First-principles data

crystal, symmetry, case, theory, remark, result
zircon (ZrSiO4), -, N_O-Al_Si, PBE0, the host may rearrange around Al_Si–N_O(+2), transition level above valence band (+3/+2) 2.44 eV; transition level above valence band (+2/-1) 2.65 eV
orthorhombic magnesium silicon nitride, Pna21, N_i defect, r²SCAN with HSE06 band edges, -, transition level above valence band (-1/-3) 5.14 eV; transition level below conduction band (-1/-3) 0.39 eV
α-SnS, Pnma, S on Sn's site, r²SCAN+rVV10 with HSE06 band edges, further charges may be stable, transition level above valence band (0/-2) 0.51 eV; transition level below conduction band (0/-2) 0.66 eV
wolframite-type magnesium wolframate, P2/c, V_W defect, HSE06, -, transition level above valence band (+1/-1) 1.88 eV; transition level below conduction band (+1/-1) 2.97 eV; transition level above valence band (-1/-2) 2.97 eV; transition level below conduction band (-1/-2) 1.88 eV; transition level above valence band (-2/-3) 3.55 eV; transition level below conduction band (-2/-3) 1.30 eV
Bi3InSn2Se8, C2/m, Sn vacancy, DD-RSH-CAM, further charges may be stable, transition level above valence band (+2/-2) 0.28 eV; transition level below conduction band (+2/-2) 0.31 eV
monoclinic Ag4Rb2S3, C2/m, "Cd_Ag defect, site 4i at 0.49 0 0.63", HSE06, -, transition level above valence band (+1/0) 0.92 eV; transition level below conduction band (+1/0) 0.02 eV
monoclinic Ca5Si2N6, C2/m, "Si_N defect, site 4i at 0.39 0 0.58", HSE06, -, transition level above valence band (+3/0) 0.89 eV; transition level below conduction band (+3/0) 2.83 eV; transition level above valence band (0/-1) 1.64 eV; transition level below conduction band (0/-1) 2.08 eV
orthorhombic AgCsCl2, Cmcm, vanadium atom occupying a silver lattice site, HSE06, -, transition level above valence band (+2/+1) 0.77 eV; transition level below conduction band (+2/+1) 3.02 eV; transition level above valence band (+1/0) 3.26 eV; transition level below conduction band (+1/0) 0.54 eV
hexagonal MoSeS (molybdenum sulfoselenide), P-6m2, "Se_Mo defect, site 1a at 0 0 0", HSE06, further charges may be stable, transition level above valence band (0/-1) 0.67 eV; transition level below conduction band (0/-1) 0.32 eV
orthorhombic ScCuSrSe2S, Cmcm, V_Se defect, HSE06, further charges may be stable, transition level above valence band (+2/+1) 0.95 eV; transition level below conduction band (+2/+1) 0.67 eV; transition level above valence band (+1/0) 1.09 eV; transition level below conduction band (+1/0) 0.52 eV
orthorhombic HfZrO4 (hafnium zirconate), Cmmm, Si_Zr defect, DD-RSH-CAM, -, transition level above valence band (+4/+1) 1.59 eV; transition level below conduction band (+4/+1) 4.86 eV; transition level above valence band (+1/0) 1.88 eV; transition level below conduction band (+1/0) 4.57 eV
orthorhombic HfO2 (hafnium(IV) oxide), Pca21, Ta_Hf-Sr_Hf, r²SCAN, the host may rearrange around Sr_Hf–Ta_Hf(+2); the host may rearrange around Sr_Hf–Ta_Hf(+1), transition level above valence band (+2/+1) -0.07 eV
rhombohedral AlCdSbS, R3m, Si_Al defect, r²SCAN+rVV10 with HSE06 band edges, -, transition level above valence band (+1/0) 1.02 eV; transition level below conduction band (+1/0) 0.02 eV
tetragonal ZnLaPO, P4/nmm, Li_Zn defect, r²SCAN with HSE06 band edges, -, transition level above valence band (0/-1) 0.02 eV; transition level below conduction band (0/-1) 1.42 eV
monoclinic Ag₂Ga₂TeS₃, No. 5, Tm substituting for Ag, HSE06, further charges may be stable; 4f levels left out, transition level above valence band (+2/0) 1.52 eV; transition level below conduction band (+2/0) 0.39 eV
cubic Ga4As3P, P-43m, Mg_Ga defect, HSE06, -, transition level above valence band (0/-1) 0.04 eV; transition level below conduction band (0/-1) 1.63 eV
bixbyite diindium trioxide, Ia-3, V_In defect, r²SCAN, the host may rearrange around v_In(+1), transition level above valence band (+1/0) 0.29 eV
tetragonal In5AgSe8, P-42m, Se_i defect, DD-RSH-CAM, further charges may be stable, transition level above valence band (+2/0) 0.58 eV; transition level below conduction band (+2/0) 0.93 eV
monoclinic HfCu2Se3, C2/m, "As_Se defect, site 4i at 0.25 0 0.22", r²SCAN with HSE06 band edges, -, transition level above valence band (0/-1) 0.04 eV; transition level below conduction band (0/-1) 1.23 eV
cubic yttrium sesquioxide, -, H_i-Hf_Y, PBE0, -, transition level above valence band (+2/0) 3.55 eV; transition level above valence band (0/-1) 5.74 eV
orthorhombic BiYO3, Pnma, "N_O defect, site 8d at 0.18 0.57 0.66", r²SCAN with HSE06 band edges, -, transition level above valence band (+3/+2) 0.34 eV; transition level below conduction band (+3/+2) 3.60 eV; transition level above valence band (0/-1) 0.80 eV; transition level below conduction band (0/-1) 3.14 eV
wurtzite gallium mononitride, P63mc, Fe_Ga-B_Ga, HSE06, -, transition level above valence band (+1/0) 0.23 eV; transition level below conduction band (+1/0) 2.96 eV; transition level above valence band (0/-1) 2.59 eV; transition level below conduction band (0/-1) 0.61 eV
rhombohedral SrBaO2, R-3m, La_Ba defect, r²SCAN with HSE06 band edges, -, transition level above valence band (+1/0) 3.99 eV; transition level below conduction band (+1/0) 0.01 eV
CsHoCdTe3, Cmcm, "N on Te's site, site 8f at 0 0.38 0.54", r²SCAN+rVV10 with HSE06 band edges, 4f levels left out, transition level above valence band (+1/-1) 0.29 eV; transition level below conduction band (+1/-1) 1.91 eV